{"compound": "Cd4Sn4SeS5Te2", "space_group": "I4mm", "method": "SevenNet-l3i5 (machine-learned potential)", "enthalpy of formation [eV per atom]": -0.40}
{"compound": "tetragonal CuNi2Zr", "space_group": "I4/mmm, No. 139", "system": "(100) facet, thickness t = 5.7 Å", "method": "r2SCAN+rVV10", "WF [eV]": 4.04}
{"compound": "trigonal Fe2Si (diiron silicide)", "space_group": "P-3m1, No. 164", "method": "DFT (PBEsol)", "electronic DOS in a window of about ±0.4 eV centered on the Fermi energy [states/eV per atom]": 0.674, "spin polarization around the Fermi energy [%]": 22.90, "max. atomic spin moment m_s [μ_B]": 2.551}
{"compound": "tetragonal In2BaTe4", "space_group": "P4/nbm, No. 125", "system": "neutral vacant In site (site 1 of 2), relative to the pure elements, supercell of 28 atoms", "method": "DFT (PBEsol)", "E_f [eV]": 2.64}
{"compound": "Mg3AuZn8", "space_group": "Cm", "method": "r2SCAN meta-GGA", "a-axis lattice constant [Å]": 8.833, "lattice constant b [Å]": 5.100, "lattice constant c [Å]": 8.821}
{"compound": "Zr3VIn2C2", "space_group": "P3m1", "system": "(11-20) surface, 4.9 Å film", "method": "DFT-LDA", "remark": "doubtful: it includes the strain energy of another functional's geometry", "specific surface energy [J m⁻²]": 2.15}
{"compound": "Cu2GeSSe2", "space_group": "Cm", "method": "r2SCAN+D3(BJ)", "theoretical widest gap in the density of states around E_F [eV]": 0.369, "theoretical HOMO-LUMO gap [eV]": 0.369}
{"compound": "cubic antiperovskite SnCa3O", "system": "Cu dopant on a Ca site, sublattice concentration 1/21", "method": "r2SCAN meta-GGA", "a-axis lattice constant [Å]": 4.814, "avg. dopant–NN distance (2 neighbors) [Å]": 2.610, "volume change per atom [%]": -0.232}